Simulation summary

When CH<sub>3</sub>N(a) → CH<sub>3</sub>(a) + N(a) on the Si-terminated (10-12) face of TaSi<sub>2</sub> is calculated with rev-vdW-DF2 (remark: this method missed its lab check; the surface itself rearranges), the reaction barrier measured from the adsorbed reactant is 1.82 eV.